DFT-HSE06 gives a vacancy of W beside an adatom of H in free-standing monolayer 2H-WSe$_2$ (remark: not checked against measurements) a complex binding energy (neutral defects, energy released on pairing) of 2.36 eV.

scalar-relativistic r2SCAN predicts that the Ar + Xe system (two neutral atoms in free space) (lowest electronic state found, positive when Xe carries the partial positive charge) has a net electric dipole at a pair distance of 1.2 Å of 0.24 D, a net electric dipole at a pair distance of 1.3 Å of -0.02 D, a net electric dipole at a pair distance of 1.4 Å of 0.27 D, a net electric dipole at a pair distance of 1.5 Å of -0.29 D, a net electric dipole at a pair distance of 1.6 Å of -1.10 D and a net electric dipole at a pair distance of 1.8 Å of -2.39 D.

a collision-limit estimate on r2SCAN-D4//PBE0-D3(BJ) predicts that the gas-phase reaction SeCl(NMe2) → SeCl + NMe2 (remark: not checked against measurements) has an upper limit of log10 k∞ (k∞ in s⁻¹) at 200 °C of -5.2, an upper limit of log10 k∞ (k∞ in s⁻¹) at 300 °C of -1.1 and an upper limit of log10 k∞ (k∞ in s⁻¹) at 400 °C of 1.8.

r2SCAN-D4//PBE0-D3(BJ) predicts that the gas-phase reaction SiH3Me + HF → SiH2MeF + H2 has a reaction enthalpy ΔH$_r$ at T = 298 K of -128.2 kJ/mol.

ωB97M-V//r2SCAN+rVV10 gives SiMe4 adsorbed on hydroxylated hexagonal La2O3(0001), with 10.0 OH per nm² (coverage 0.83 per nm², intact) (remark: not checked against measurements; one of several forms of this termination; the surface is metastable, as it has a lower form) an E$_{ad}$ (negative values indicate attraction to the surface) of -0.54 eV.

ωB97M-V//PBE0-D3(BJ) gives the gas-phase reaction GeMe3(nPr) → GeHMe3 + propene (remark: not checked against measurements) a ΔH‡_298K for a single step of 375.2 kJ/mol, a one-step activation free energy at 298 K and 1 bar of 375 kJ/mol, a one-step activation free energy at 500 K and 1 bar of 375 kJ/mol and a one-step activation free energy at 700 K and 1 bar of 373 kJ/mol.

DFT-HSE06 gives the N–Al complex (NO–AlZn) in InGaZnO$_4$ (indium gallium zinc oxide) [No. 10] (row-ordered Ga/Zn, q = +1, S = 1/2, O site coordinated by 2 Ga and 2 Zn (mean distance 2.03 Å), approximately Cs symmetry) an integrated spin density summed over all Al sites of -0.01 electrons, an integrated spin density summed over all Ga sites of -0.01 electrons, an integrated spin density summed over all In sites of 0.00 electrons, an integrated spin density summed over all N sites of 0.84 electrons, an integrated spin density summed over all O sites of 0.16 electrons and an integrated spin density summed over all Zn sites of 0.02 electrons.

ωB97X-D3(BJ) gives gaseous Hf(CH3O)3(NH2) a μ$_{tot}$ of 0.35 D.

B2GP-PLYP-D3(BJ)//ωB97X-D3(BJ) predicts that the gas-phase dissociative ionization e⁻ + SnCp2 → SnCp + Cp⁺ + 2 e⁻ (remark: not checked against measurements) has an E$_{th}$ (thermochemical, 0 K) of 11.07 eV.

r2SCAN-D4//PBE0-D3(BJ) gives the gas-phase reaction Mn(OAc)2 → Mn(OAc) + OAc (remark: not checked against measurements; the functionals disagree widely) a DH_298 (bond dissociation enthalpy) of 431.4 kJ/mol.

PW6B95-D3(BJ)//ωB97X-D3(BJ) predicts that the product complex of the gas-phase protolysis Ti(N(CH3)2)4 + HCOOH → Ti(N(CH3)2)3(HCOO) + HN(CH3)2 (2S+1 = 1) (remark: not checked against measurements) has a H − H(separated reactants) at 298 K of -134.4 kJ/mol.

r2SCAN+rVV10 gives the band of the antisymmetric Si-O stretch of O bonded to two Si (one mode per cell) at the reacting site after the step O-H* + SiHCl3 → O-SiHCl2* + HCl on amorphous SiO$_2$ with 4.1 OH/nm² (lateral cell size 1.5 nm²) (remark: one small patch, and a learned potential made the glass; the product may have lower forms) a bond length averaged over the stretching bonds of 1.612 Å and a Cartesian force constant of the bonded pair projected onto the bond axis of 27.6 eV/Å².

r2SCAN+rVV10 predicts that a t-ZrO$_2$ (101) slab in vacuum (P42/nmc, 6 cation layers) (indexed on a 3.6 × 3.6 × 5.2 Å cell, bare, doped with 1 Si for Zr per 45 Å² cell, dopants in the outermost cation layer) (remark: not checked against measurements) has a Si incorporation energy with uptake of α-cristobalite SiO2 and release of monoclinic ZrO$_2$ of 0.755 eV per Si and a change in vacuum-level discontinuity on dopant incorporation (surface near the dopants minus remote surface) of 0.80 eV.

r2SCAN molecular dynamics gives one impact of a neutral 8 eV He atom on bare (100) face of W (incident along the normal, on a line that passes 1.19 Å from W at the top and 1.11 Å from W 1.5 Å below the top, slab at 0 K) (remark: one trajectory, not a mean) a d$_{max}$(He) below the top atom of the target (negative above it) of -0.02 Å, a closest-approach distance r$_{min}$ of the projectile to any tungsten atom of 1.43 Å and a peak recoil kinetic energy of any single W atom in the slab of 0.13 eV.

harmonic transition-state theory on r2SCAN+rVV10//rev-vdW-DF2 gives the reaction CoH* → Co* + H* on Co(0001) (remark: the same calculation in rev-vdW-DF2 missed its lab check on barriers; the saddle is mainly another motion than the bond's breaking) a log10(k$_f$/s⁻¹) at 200 °C of 11.9, a log10(k$_f$/s⁻¹) at 300 °C of 12.1, a log10(k$_f$/s⁻¹) at 400 °C of 12.3 and a log10 of the reverse reaction rate per site in s⁻¹ at unit coverages and 300 °C of 9.5.

RPBE//rev-vdW-DF2 predicts that CH$_3$N(CH$_3$)CH$_2$CHN(CH$_3$)CH$_3$ adsorbed on δ-Ni$_2$Si(100) (b < a < c setting) with Ni termination (remark: the same calculation in rev-vdW-DF2 missed its lab check) has a reaction energy to form it from the gases CH$_4$, NH$_3$ and H$_2$ of 7.04 eV.